{"compound": "Zr₃N₂", "space_group": "R3̄c", "method": "Meep, on r2SCAN", "wire-grid extinction ratio at 248 nm [dB]": 39.0, "wire-grid transmittance at 248 nm [%]": 43}
{"compound": "Sc4Sb3S", "space_group": "Cmmm", "system": "gap: HSE06, wavelength: 248, period: 100, width: 30, height: 150", "method": "an index that was given by hand", "remark": "with an index that was given by hand", "wire-grid extinction ratio at 248 nm [dB]": 24.5, "wire-grid transmittance at 248 nm [%]": 48, "film's refractive index n at 248 nm": 1.55, "film's extinction coefficient k at 248 nm": 2.47}
{"compound": "MgV₂O₅", "space_group": "Cmcm", "method": "Meep, on r2SCAN with the gap of HSE06", "wire-grid extinction ratio at 248 nm [dB]": 2.8, "wire-grid transmittance at 248 nm [%]": 88}
{"compound": "La4Ni2InB6", "space_group": "R-3m", "system": "gap: HSE06, wavelength: 248, period: 100, width: 30, height: 150", "method": "Meep, on PBEsol", "wire-grid extinction ratio at 248 nm [dB]": 26.5, "wire-grid transmittance at 248 nm [%]": 47}
{"compound": "Ti6VO12", "space_group": "P1", "method": "Meep, on r2SCAN+U with the gap of HSE06", "wire-grid extinction ratio at 248 nm [dB]": 15.0, "wire-grid transmittance at 248 nm [%]": 58}
{"compound": "CdMn2O4", "space_group": "I41/amd", "system": "gap: G0W0, wavelength: 248, period: 100, width: 30, height: 150", "method": "Meep, on r2SCAN with the gap of VASP's G0W0@r2SCAN", "wire-grid extinction ratio at 248 nm [dB]": 16.9, "wire-grid transmittance at 248 nm [%]": 56}
{"compound": "Ca₃Au₂Bi₂", "space_group": "Cmmm", "system": "gap: HSE06, wavelength: 248, period: 100, width: 30, height: 150", "method": "Meep, on PBEsol", "wire-grid extinction ratio at 248 nm [dB]": 18.8, "wire-grid transmittance at 248 nm [%]": 43}
{"compound": "PbTaS2", "space_group": "P63/mmc", "method": "Meep, on r2SCAN", "wire-grid extinction ratio at 248 nm [dB]": 43.4, "wire-grid transmittance at 248 nm [%]": 43}
{"compound": "NaPrPb", "space_group": "Pnma", "method": "Meep, on r2SCAN", "wire-grid extinction ratio at 248 nm [dB]": 20.0, "wire-grid transmittance at 248 nm [%]": 46}
{"compound": "wolframite-type MnMoO₄", "method": "Meep, on r2SCAN+U with the gap of HSE06", "wire-grid extinction ratio at 248 nm [dB]": 26.0, "wire-grid transmittance at 248 nm [%]": 48}
{"compound": "NiVTe₂", "space_group": "P3̄m1", "method": "Meep, on r2SCAN", "wire-grid extinction ratio at 248 nm [dB]": 38.5, "wire-grid transmittance at 248 nm [%]": 43}
{"compound": "spinel MgMn₂O₄", "space_group": "I4₁/amd", "method": "Meep, on r2SCAN with the gap of HSE06", "wire-grid extinction ratio at 248 nm [dB]": 7.0, "wire-grid transmittance at 248 nm [%]": 77}